DFT results

With r²SCAN, we obtain for a random solid solution of Gd0.875Bi0.125VO4 (I4_1/amd, tetragonal) a mixing enthalpy of 0.6 meV atom⁻¹, a solid-solution interaction parameter W of 0.034 eV per shared site, a ρ of 5.58 g cm⁻³ and an excess volume relative to Vegard's law of 0.0 %.

With r²SCAN, we obtain for a random solid solution of Ga0.933Ru0.067As (F-43m, cubic) a mixing enthalpy of 30.4 meV atom⁻¹, a solid-solution interaction parameter W of 0.978 eV per shared site, a net spin moment ms of 0.00 Bohr magnetons per atom, a ρ of 5.39 g cm⁻³ and an excess volume relative to Vegard's law of 0.3 %.

With r²SCAN, we obtain for a random solid solution of SrNb0.25Ti0.75O3 (Pm-3m, cubic) a mixing enthalpy of -17.5 meV atom⁻¹, a solid-solution interaction parameter W of -0.466 eV per shared site, a net spin moment ms of 0.00 Bohr magnetons per atom, a ρ of 5.29 g cm⁻³ and an excess volume relative to Vegard's law of -0.1 %.

Calculations on a random solid solution of Nb0.25Mn0.75Rh (Pm-3m, cubic) with r²SCAN yield a mixing enthalpy of -53.1 meV atom⁻¹, a solid-solution interaction parameter W of -0.567 eV per shared site, a net spin moment ms of 0.00 Bohr magnetons per atom, a ρ of 9.49 g cm⁻³ and an excess volume relative to Vegard's law of 1.3 %.

Calculations on a random solid solution of Cu2CdSi0.75Ge0.25S4 (Pmn2_1, orthorhombic) with r²SCAN yield a mixing enthalpy of 0.6 meV atom⁻¹, a solid-solution interaction parameter W of 0.026 eV per shared site, a ρ of 4.38 g cm⁻³ and an excess volume relative to Vegard's law of 0.0 %.

With r²SCAN, we obtain for a random alloy of ZnS0.969O0.031 (F-43m) a mixing enthalpy of 9.5 meV atom⁻¹, a solid-solution interaction parameter W of 0.638 eV per shared site, a ρ of 4.18 g cm⁻³ and an excess volume relative to Vegard's law of -0.1 %.

Calculations on a random alloy of Mg0.75Mn0.25Se (F-43m) with r2SCAN+rVV10 yield a mixing enthalpy of 6.4 meV atom⁻¹, a solid-solution interaction parameter W of 0.068 eV per shared site, a net spin moment ms of 0.00 Bohr magnetons per atom, a ρ of 3.58 g cm⁻³ and an excess volume relative to Vegard's law of 0.3 %.

Calculations on a random alloy of CuIn0.1Al0.9Te2 (I-42d) with r2SCAN+rVV10 yield a mixing enthalpy of 1.5 meV atom⁻¹, a solid-solution interaction parameter W of 0.065 eV per shared site, a ρ of 5.39 g cm⁻³ and an excess volume relative to Vegard's law of 0.0 %.

With r2SCAN+rVV10, we obtain for a random solid solution of Cu0.125Ag0.875AlTe2 (I-42d, tetragonal) a mixing enthalpy of 3.0 meV atom⁻¹, a solid-solution interaction parameter W of 0.108 eV per shared site, a ρ of 5.35 g cm⁻³ and an excess volume relative to Vegard's law of 0.0 %.

Calculations on a random solid solution of Pt0.25Ni0.75Te2 (P-3m1, trigonal) with r2SCAN+rVV10 yield a mixing enthalpy of 6.6 meV atom⁻¹, a solid-solution interaction parameter W of 0.105 eV per shared site, a ρ of 8.27 g cm⁻³ and an excess volume relative to Vegard's law of 0.4 %.

With r2SCAN+rVV10, we obtain for a random solid solution of In0.636Sb0.364P (F-43m, cubic) (remark: The cell didn't keep the structure that is given, since its atoms moved up to 1.6 Å from their sites, so its values are those of a distorted form) a mixing enthalpy of -5.2 meV atom⁻¹, a solid-solution interaction parameter W of -0.045 eV per shared site, a ρ of 4.79 g cm⁻³ and an excess volume relative to Vegard's law of -5.4 %.

Calculations on a random solid solution of CdGe0.75Si0.25As2 (I-42d, tetragonal) with r2SCAN+rVV10 yield a mixing enthalpy of 0.6 meV atom⁻¹, a solid-solution interaction parameter W of 0.013 eV per shared site, a ρ of 5.46 g cm⁻³ and an excess volume relative to Vegard's law of 0.0 %.

With r²SCAN, we obtain for a random alloy of Ta3BGa (P4/mbm) a mixing enthalpy of 108.0 meV atom⁻¹, a solid-solution interaction parameter W of 1.080 eV per shared site, a ρ of 14.25 g cm⁻³ and an excess volume relative to Vegard's law of 0.8 %.

With r²SCAN, we obtain for a random solid solution of YV0.75P0.25O4 (I4_1/amd, tetragonal) a mixing enthalpy of 3.0 meV atom⁻¹, a solid-solution interaction parameter W of 0.096 eV per shared site, a ρ of 4.24 g cm⁻³ and an excess volume relative to Vegard's law of 0.1 %.

With r²SCAN, we obtain for a random solid solution of SrNb0.75Ti0.25O3 (Pm-3m, cubic) a mixing enthalpy of -15.4 meV atom⁻¹, a solid-solution interaction parameter W of -0.411 eV per shared site, a ρ of 5.64 g cm⁻³ and an excess volume relative to Vegard's law of -0.3 %.

With r²SCAN, we obtain for a random solid solution of La3Ir0.25Ta0.75O7 (Cmcm, orthorhombic) a mixing enthalpy of 0.6 meV atom⁻¹, a solid-solution interaction parameter W of 0.035 eV per shared site, a net spin moment ms of 0.00 Bohr magnetons per atom, a ρ of 7.21 g cm⁻³ and an excess volume relative to Vegard's law of 0.3 %.

With r2SCAN+U, we obtain for a random solid solution of V0.25Sn0.75O2 (P4_2/mnm, tetragonal) a mixing enthalpy of 24.5 meV atom⁻¹, a solid-solution interaction parameter W of 0.392 eV per shared site, a net spin moment ms of 0.08 Bohr magnetons per atom, a ρ of 6.42 g cm⁻³ and an excess volume relative to Vegard's law of 0.3 %.

Calculations on a random solid solution of As2S0.312Se2.688 (P2_1/c, monoclinic) with r2SCAN+rVV10 yield a mixing enthalpy of 1.9 meV atom⁻¹, a solid-solution interaction parameter W of 0.033 eV per shared site, a ρ of 4.77 g cm⁻³ and an excess volume relative to Vegard's law of 0.2 %.

Calculations on a random solid solution of Y5Ge2.25Ga0.75 (P6_3/mcm, hexagonal) with r²SCAN yield a mixing enthalpy of -8.6 meV atom⁻¹, a solid-solution interaction parameter W of -0.122 eV per shared site, a net spin moment ms of 0.00 Bohr magnetons per atom, a ρ of 5.37 g cm⁻³ and an excess volume relative to Vegard's law of 0.0 %.

Calculations on a random alloy of Ta0.233W0.767B (Cmcm) with r²SCAN yield a mixing enthalpy of -7.2 meV atom⁻¹, a solid-solution interaction parameter W of -0.081 eV per shared site, a ρ of 15.29 g cm⁻³ and an excess volume relative to Vegard's law of -0.1 %.

With r²SCAN, we obtain for a random solid solution of Ti2In0.5Ga0.5N (P6_3/mmc, hexagonal) a mixing enthalpy of 10.7 meV atom⁻¹, a solid-solution interaction parameter W of 0.171 eV per shared site, a ρ of 6.17 g cm⁻³ and an excess volume relative to Vegard's law of 0.1 %.

Calculations on a random alloy of ZnSn0.875Ge0.125P2 (I-42d) with r²SCAN yield a mixing enthalpy of 4.3 meV atom⁻¹, a solid-solution interaction parameter W of 0.156 eV per shared site, a ρ of 4.48 g cm⁻³ and an excess volume relative to Vegard's law of 0.1 %.

Calculations on a random solid solution of ZnCdS (49.1% Zn) (F-43m, cubic) with r²SCAN yield a mixing enthalpy of 16.2 meV atom⁻¹, a solid-solution interaction parameter W of 0.130 eV per shared site, a ρ of 4.51 g cm⁻³ and an excess volume relative to Vegard's law of -0.3 %.

Calculations on a random solid solution of Mg0.375Zn0.625SiP2 (I-42d, tetragonal) with r²SCAN yield a mixing enthalpy of 11.6 meV atom⁻¹, a solid-solution interaction parameter W of 0.197 eV per shared site, a ρ of 2.96 g cm⁻³ and an excess volume relative to Vegard's law of 0.0 %.

Calculations on a random solid solution of Sr2Mg0.75Ca0.25WO6 (I4/m, tetragonal) with r²SCAN (remark: The cell didn't keep the structure that is given, since the atoms of one kind of site moved 0.30 Å together, so its values are those of a distorted form) yield a mixing enthalpy of 7.7 meV atom⁻¹, a solid-solution interaction parameter W of 0.410 eV per shared site, a ρ of 6.29 g cm⁻³ and an excess volume relative to Vegard's law of 0.2 %.

Calculations on a random solid solution of Co0.746Al0.254 (Fm-3m, cubic) with r²SCAN yield a mixing enthalpy of -124.1 meV atom⁻¹, a solid-solution interaction parameter W of -0.655 eV per shared site, a net spin moment ms of 1.20 Bohr magnetons per atom, a ρ of 7.30 g cm⁻³ and an excess volume relative to Vegard's law of -3.7 %.

With r²SCAN, we obtain for a random alloy of In4.5Sc1.5WO12 (R-3) a mixing enthalpy of 11.9 meV atom⁻¹, a solid-solution interaction parameter W of 0.201 eV per shared site, a ρ of 6.94 g cm⁻³ and an excess volume relative to Vegard's law of 0.2 %.

Calculations on a random alloy of Zn0.75Mg0.25V2O4 (I41/a) with r2SCAN+U yield a mixing enthalpy of -0.3 meV atom⁻¹, a solid-solution interaction parameter W of -0.012 eV per shared site, a net spin moment ms of 0.00 Bohr magnetons per atom, a ρ of 4.93 g cm⁻³ and an excess volume relative to Vegard's law of 0.0 %.

With r2SCAN+rVV10, we obtain for a random solid solution of Cu0.5Ag0.5InTe2 (I-42d, tetragonal) a mixing enthalpy of 4.3 meV atom⁻¹, a solid-solution interaction parameter W of 0.068 eV per shared site, a ρ of 5.99 g cm⁻³ and an excess volume relative to Vegard's law of -0.1 %.

Calculations on a random solid solution of Ta2O4.667Se0.333 (C2/c, monoclinic) with r²SCAN (remark: The cell didn't keep the structure that is given, since its atoms moved up to 0.9 Å from their sites, so its values are those of a distorted form) yield a mixing enthalpy of 101.2 meV atom⁻¹, a solid-solution interaction parameter W of 2.277 eV per shared site, a ρ of 8.66 g cm⁻³ and an excess volume relative to Vegard's law of 0.3 %.

Calculations on a random alloy of Cr0.75Ni0.25Si (P213) with r²SCAN yield a mixing enthalpy of -1.3 meV atom⁻¹, a solid-solution interaction parameter W of -0.014 eV per shared site, a net spin moment ms of 0.16 Bohr magnetons per atom, a ρ of 5.68 g cm⁻³ and an excess volume relative to Vegard's law of -0.6 %.

With r²SCAN, we obtain for a random alloy of Co0.75Re0.25 (P63/mmc) a mixing enthalpy of 126.8 meV atom⁻¹, a solid-solution interaction parameter W of 0.676 eV per shared site, a net spin moment ms of 1.12 Bohr magnetons per atom, a ρ of 12.92 g cm⁻³ and an excess volume relative to Vegard's law of 0.9 %.